Calculated properties

compound	case	method	remark	result
H diffusion along the coincidence interface of Cu(111) with O-terminated α-quartz SiO2(0001)	matched at 4:1 surface cells, rotated by 0°, SiO2 strained by 2.8% and 2.8%	PBEsol	the same calculation in r2SCAN missed its lab check; an idealized interface	hydrogen interstitial migration energy in the [1̄01] direction 1.16 eV; hydrogen interstitial migration energy in the [12̄1] direction 1.18 eV
H GB diffusion in bcc Mo (along the Σ3(112)[11̄0] STGB)	-	RPBE	the same calculation in r2SCAN missed its lab check	hydrogen interstitial migration energy in the [11̄0] direction 0.42 eV; hydrogen interstitial migration energy in the [111̄] direction 0.48 eV